First-principles data

Compound & System & Method & Maximum restoring force F$_{max}$ on Ni [eV/Å] & Nickel height increase Δh at peak force [Å] & Angle between the flight direction and the surface normal as the Ni comes clear [deg] & in-plane kinetic energy of Ni on leaving the surface [eV] & Slab kinetic energy as the Ni atom clears the surface [eV] & Δr$_{max}$ of the slab atoms as the ejected Ni comes clear [Å] \\
\hline
bare NiSi(010), in the setting Pnma, whose b is the shortest axis & recoil ejection of Ni from the surface, kick along the outward normal to the Ni atom, which has 3 Ni-Ni and 4 Ni-Si bonds to the surface and lies 0.03 Å below the highest atom, 1.13 nm² cell at 0 K, one trajectory after a recoil of 7.637 eV & r²SCAN molecular dynamics & 2.79 & 1.22 & 30 & 0.04 & 0.97 & 2.90 \\